Simulation summary

crystal, symmetry, system, functional, remark, result
ordered Hf0.5Zr0.5O2, Pc, "substitutional Sb impurity at the Hf site, spin-polarized, total moment 1 μB at charge state -4 and 0 μB at charge state -5", DD-r2SCAN, one charge is never the lowest (negative U); the same atoms are lower as another defect; an unsure charge correction; such values missed their lab check, "relaxation energy (charge -4, from the geometry of charge -5) 1.29 eV; Huang Rhys factor (charge -4, from the geometry of charge -5) 48; effective phonon energy (charge -4, along the -4/-5 configuration coordinate) 22 meV; relaxation energy (charge -5, from the geometry of charge -4) 1.17 eV; Huang Rhys factor (charge -5, from the geometry of charge -4) 40; effective phonon energy (charge -5, along the -4/-5 configuration coordinate) 24 meV"
baddeleyite-type hafnium dioxide, -, "H-Mg pair (H_{i}–Mg_{Hf}), spin-polarized, total moment 1 μB at charge state -2 and 0 μB at charge state -3, not the lowest-energy structure but a metastable one at charge state -2", HISS, one charge is never the lowest (negative U); the pair isn't bound at some charges; such values missed their lab check, "relaxation energy (charge -2, from the geometry of charge -3) 2.08 eV; relaxation energy (charge -3, from the geometry of charge -2) 3.42 eV"
elemental silicon, -, "Cl-Ge pair (Cl_{i}–Ge_{Si}), spin-polarized, total moment 0 μB at charge state +1 and 1 μB at charge state 0", DFT-HSE06, the pair isn't bound at some charges; depends on the cell's size; such values missed their lab check, "relaxation energy (charge +1, from the geometry of charge 0) 0.09 eV; Huang Rhys factor (charge +1, from the geometry of charge 0) 3.8; effective phonon energy (charge +1, along the +1/0 configuration coordinate) 24 meV; relaxation energy (charge 0, from the geometry of charge +1) 0.02 eV; Huang Rhys factor (charge 0, from the geometry of charge +1) 2.0; effective phonon energy (charge 0, along the +1/0 configuration coordinate) 11 meV"
4H-carborundum, P6_3mc, "vacancy-As pair (V_{Si}–As_{Si}), h and k Si sites, moment 1 μB for q = -2 and 0 μB for q = -3, metastable structure for q = -2", HISS, such values missed their lab check, "relaxation energy (charge -2, from the geometry of charge -3) 0.46 eV; Huang Rhys factor (charge -2, from the geometry of charge -3) 6.0; effective phonon energy (charge -2, along the -2/-3 configuration coordinate) 71 meV; relaxation energy (charge -3, from the geometry of charge -2) 0.48 eV; Huang Rhys factor (charge -3, from the geometry of charge -2) 5.9; effective phonon energy (charge -3, along the -2/-3 configuration coordinate) 75 meV"